Simulation summary

the reaction [NiCl2]2(g) + 8 SiHCl3(g) → Ni2Si(s) + 7 SiCl4(g) + 4 H2(g) | rev-vdW-DF2 (remark: this method missed its lab check, putting depositions too far uphill) | electronic reaction energy: -6.35 eV | reaction free energy with each gas at 1 bar (200 °C): -6.49 eV | reaction free energy with each gas at 1 bar (300 °C): -6.49 eV | reaction free energy with each gas at 1 bar (400 °C): -6.49 eV
the gas-phase protolysis MoCl4 + CH3CH(CH3)OH → Mo(CH3CH(CH3)O)Cl3 + HCl | transition-state theory with Eckart tunneling on ωB97M-V//ωB97X-D3(BJ) (remark: this method missed its lab check on rates; overstated, as the saddle lies below the reactants) | log10 of the reaction probability per collision (100 °C, high-pressure limit): -3.9 | log10 of the reaction probability per collision (200 °C, high-pressure limit): -4.2 | log10 of the reaction probability per collision (300 °C, high-pressure limit): -4.4 | log10 of the reaction probability per collision (400 °C, high-pressure limit): -4.5
4H polytype of SiC (P6₃mc) in which arsenic occupies 0.781% of the carbon sites (3.8×10²⁰ dopants per cm³), periodic array of neutral dopants, site beside 4 Si (hexagonal), at the undoped r2SCAN lattice, site symmetry 3m, no spin-orbit coupling | LAK on r2SCAN geometries (remark: not checked against measurements; another form is close in energy, and other methods may prefer it) | dopant scattering potential for electrons (rms matrix element times cell volume, between states 1.18 Å⁻¹ apart and 0.00 eV from the band edge): 170 eV Å³
an isolated pair of neutral Ba and Lu atoms, lowest electronic state found, spin-unrestricted | scalar-relativistic r2SCAN | expectation value of S² (1.5 Å apart): 8.76 | expectation value of S² (1.6 Å apart): 3.77 | expectation value of S² (1.8 Å apart): 3.77 | expectation value of S² (2 Å apart): 3.77 | expectation value of S² (2.2 Å apart): 3.78 | expectation value of S² (2.4 Å apart): 3.81
SiO2/4H-SiC(11-20) stack, Si atom (bonded to 4 C at 1.83 to 1.89 Å; 2.7 Å from the defect's centre; 5.0 Å into the 4H-SiC from the interface) at interstitial C (charge +2; 7.3 Å into the 4H-SiC from the interface) in a stack | hybrid DFT (HSE06) (remark: one small model of the interface) | intrinsic-atomic-orbital (IAO) charge of Si (ground state): 1.10 e
clean W(110) surface, reaction [C2H6N]* + HfI4 → I* + [C2H6N]HfI3 at a full inhibitor layer of bis(dimethylamino)dimethylsilane (bound by SiMe2(NMe2)2 → SiC4H12N* + C2H6N*; 1.3 per nm²), 1.48 nm² cell | optB88-vdW//r2SCAN+rVV10 (remark: not checked against measurements) | reaction energy (from the separated reactants to the adsorbed products): -1.47 eV | reaction energy (from the separated reactants to the separated products): -0.53 eV
α-AlF3(01-12) with one extra AlF3 formula unit, reaction Al* + 3 F* + H2(g) → AlHF2(g) + HF(g) at the added Al atom (originally bonded to 5 F), 1.92 nm² cell | ωB97M-V//r2SCAN+rVV10 (remark: r2SCAN+rVV10 missed its lab check on which materials etch) | overall reaction energy per atom removed: 4.83 eV
low-density amorphous structure of InGaZnO4 at 5.53 grams per cubic centimetre, O atom (bonded to 2 In and 1 Zn; 3.66 Å from the defect) at an O vacancy (charge +2; the missing O was bonded to 1 Ga and 3 Zn; nearest metals Ga at 2.3 Å, Zn at 2.6 Å, Zn at 3.1 Å, Zn at 3.5 Å and Ga at 3.6 Å) | DFT (r2SCAN) (remark: not checked against measurements; a learned potential made the glass; without the cell's charged background, about 0.2 eV higher per unit of positive charge; with the core hole its sign may differ) | initial-state O 1s binding-energy shift (relative to its element's mean in the defect-free film): -0.37 eV | initial-state O 1s binding-energy shift (relative to the same atom without the defect): -0.09 eV